PtRhSrGe<sub>2</sub> in I-4m2 was studied in r2SCAN meta-GGA, where its DOS at E<sub>F</sub> with SOC equals 0.66 per eV per atom.